DFT results

formula; space group; case; theory; remark; result
Na3Ca4(PO4)3(TeO3); P63; -; HSE06; -; computed VBM–CBM gap 6.25 eV
WRe; P4/nmm; (110) surface; GGA-PBEsol; -; workfunction 5.06 eV
holmium technetium hydride (Ho₂TcH₆); Fm3̄m; -; r²SCAN; 4f moments left out; total magnetic moment per atom 0.04 μB per atom
Cs₂STe₂; Pnma; (201) facet; r2SCAN+rVV10; -; ionization potential (IP) 4.02 eV
HgTe5; P3221; temperature: 300; r2SCAN+rVV10; -; c-axis lattice thermal conductivity at 300 K from the Boltzmann transport equation with r2SCAN 0.66 W/mK
magnesium zinc arsenide (Mg₃Zn₉As₈); I2₁2₁2₁; temperature: 300; Boltzmann equation in r2SCAN+rVV10; -; mean fractional phonon linewidth ⟨Γ/ω⟩ at T = 300 K from vdW-corrected r²SCAN 8.1 %
copper tungsten oxide (Cu₆WO₁₂); R3̄; (0001) facet; r²SCAN; -; surface energy 0.00 J m-2
BH₄N; Amm2; -; r2SCAN+rVV10; -; total magnetic moment per atom 0.00 μB per atom
MgHgSn2P4; I-4; -; r2SCAN+rVV10; -; "phononic thermal conductivity κph parallel to the crystallographic a axis at 300 K from the BTE at the r2SCAN level 4.81 W/mK; component of the lattice thermal conductivity tensor along b at 300 K (DFT-r2SCAN, BTE) 4.81 W/mK; c-axis lattice thermal conductivity at 300 K from the Boltzmann transport equation with r2SCAN 3.84 W/mK; thermal-conductivity-weighted median phonon mean free path at 300 K from r2SCAN BTE calculations 125.8 nm; isotopically pure average lattice thermal conductivity at 300 K (r2SCAN, BTE) 4.61 W/mK; four-phonon scattering fraction for heat-carrying modes at 300 K from the Boltzmann transport equation with r2SCAN 20.8 %"
titanium telluride (Ti₂Te); P4/nmm; -; r2SCAN+D4; the magnetic order is undecided; total magnetic moment per atom 0.00 μB per atom
O₄SeSi; Pnma; -; r2SCAN+rVV10; -; computed VBM–CBM gap 4.68 eV
Ta-Nb-Mo compound TaNbMo₂; Fm3̄m; -; r²SCAN; -; K0 235 GPa
lanthanum aluminum oxide (La₃AlO); Pm3̄m; -; r2SCAN+rVV10; -; total magnetic moment per atom 0.00 μB per atom
PbPoSn₂Te₂; Pnma; -; HSE06; -; minimum vertical separation between the two lowest conduction bands near the CBM (HSE06, up to 5 eV) 0.08 eV
Pb2BiMgTiNbO9; P3c1; -; HSE06; -; total magnetic moment per atom 0.00 μB per atom
chromium titanium niobium oxide (CrTiNbO₆); P312; -; a learned potential, harmonic, on a structure that the potential relaxed and DFT didn't; -; "frequency of the softest zone-centre optic mode with a machine-learning interatomic potential (negative when imaginary) -131 1/cm; highest Γ-point phonon frequency without LO-TO splitting (machine-learning potential) 827 1/cm; minimum phonon frequency over cell-doubling q-points with a machine-learned interatomic potential (negative values denote imaginary frequencies) -76 1/cm; MLIP minimum phonon frequency ω_min (negative if imaginary, otherwise 0) -131 1/cm; maximum phonon frequency (machine-learning potential) 865 1/cm"